First-principles data

- SnZrMg2O6 (R3): HSE06 m_e* 0.46 m_e